| Formula | Symmetry | Case | Method | Remark | Result |
|---|---|---|---|---|---|
| CaBi2O6 | P42/mnm | - | hybrid DFT (HSE06) | - | calculated maximum bandgap in the neighbourhood of the Fermi energy 1.045 eV; calculated energy gap between occupied and unoccupied states 1.045 eV |
| Tl2PtCl5Br | I4mm | (100)-oriented surface, 10.4 Å film | DFT-LDA | - | calculated E_g (direct) 1.521 eV |
| Ga6PAs5 | P-4m2 | neutral Ga on the As site (site 3 of 3), 24-atom cell, from the pure elements | hybrid DFT (HSE06) | doubtful: it includes the strain energy of another functional's geometry | formation energy E_f 2.58 eV |
| HfMoGe | Pnma | (001) surface, 4.1 Å film | PBEsol+DMFT | - | max. long-lived d moment (PM state) 0.178 μ_B; max. instantaneous d moment 1.808 μ_B; m*/m_band 1.084 |
| Y2ZnGa3 | P3m1 | neutral Ga vacancy (site 1 of 3), 24-atom cell | DFT (PBEsol) | doubtful: it relaxed to a cell whose proportions differ from the given one's by over 8% | density of states N(E) averaged over approximately E_F ± 0.4 eV 0.477 states/eV per atom |
| V3Mn | Fm-3m | (110)-oriented surface, 8.2 Å film | MVS | - | workfunction 4.91 eV |
| Cs2KHSe2O8 | C2/m | - | DFT (r2SCAN) | doubtful | reciprocal of the direction-averaged inverse hole effective mass 5.539 mₑ |
| Sr3PdCu | - | (010)-oriented slab, about 8 Å thick (on the ordered crystal's own axes), with Na for the outermost Sr | DFT (PBEsol) | - | mean NN distance 2.764 angstrom; thickness t measured between outermost atomic centres 5.869 angstrom; first-neighbor distance from a substitutional site to the film's host atoms 2.933 angstrom |
| Ti8Co3Ag | P4/mmm | Cd on the Ag site, 1 in 4 | DFT (PBEsol) | doubtful | total magnetic moment per cell 2.913 μ_B |
| La2CuSi2 | C2/m | (010)-oriented surface, 6.3 Å film | hybrid DFT (HSE06) | - | calculated E_gap 0.00 eV |
| Ta2MnRu | P4/mmm | - | hybrid DFT (HSE06) | - | density of states N(E) averaged over approximately E_F ± 0.2 eV 0.259 states/eV per atom; largest single-site spin moment (m_max) 0.004 μ_B |
| Sc2Zr3Ti3P4 | Pmm2 | - | DFT-LDA | - | density of states N(E) averaged over approximately E_F ± 0.4 eV 0.691 states/eV per atom |
| NbWTi2C4 | R-3m | neutral vacancy on the Nb sublattice, 32-atom cell | DFT (r2SCAN) | - | average displacement of first-nearest-neighbor atoms away from the defect site 0.050 angstrom; largest displacement of a host atom 0.062 angstrom |
| La2AgSi2 | P4/mbm | neutral Ag on the Si site, 30-atom cell | DFT (PBEsol) | - | density of states N(E) averaged over approximately E_F ± 0.4 eV 0.639 states/eV per atom |
| Mg2TeSe | P4/mmm | - | hybrid DFT (HSE06) | - | D_calc 4.552 g/cc; mean NN distance 2.848 angstrom; average distance from Se to its 6 nearest neighbors 2.855 angstrom; average distance from Te to its 6 nearest neighbors 2.855 angstrom |
| HfTi2C | Cmmm | (100) surface, 11.4 Å film | r2SCAN+SOC | - | density of states N(E) averaged over approximately E_F ± 0.2 eV 0.938 states/eV per atom |
| Cs2PbSbH | P2_1/m | - | rMS-RPBEl | - | calculated E_gap 0.45 eV |
| RbCu2VS4 | Ama2 | P on the S site (next to 2 Cu and 1 V), 1 in 16 | M08-HX | - | calculated energy gap between occupied and unoccupied states 3.069 eV; total magnetic moment per cell 1 μ_B |
| RhNiCu2 | C2/m | (010)-oriented surface, 7.7 Å film | hybrid DFT (HSE06) | - | density of states N(E) averaged over approximately E_F ± 0.2 eV 0.225 states/eV per atom; spin polarization near the Fermi level -9.61 %; largest single-site spin moment (m_max) 1.344 μ_B |
| Mg3Y3CuSi2 | P-62m | (10-10)-oriented surface, 6.2 Å film | DFT (PBEsol) | - | workfunction 3.11 eV |
| MgRuIrSn | F-43m | - | DFT (PBEsol) | - | bulk elastic modulus 189 GPa |
| Tl2PbZrS4 | C2/c | - | DFT (r2SCAN) | - | calculated maximum bandgap in the neighbourhood of the Fermi energy 1.218 eV; calculated energy gap between occupied and unoccupied states 1.218 eV |
| Sc4CSe3 | Cmmm | vanadium on the Sc site (12-fold site), 1 in 16 | DFT-LDA | - | density of states N(E) averaged over approximately E_F ± 0.4 eV 0.422 states/eV per atom; spin polarization near the Fermi level 7.26 %; total magnetic moment per cell 1.686 μ_B; largest single-site spin moment (m_max) 1.938 μ_B |
| SiGe | P2_1/m | (010)-oriented surface, 5.9 Å film, hydrogen-capped | HISS | - | calculated E_g (direct) 2.416 eV |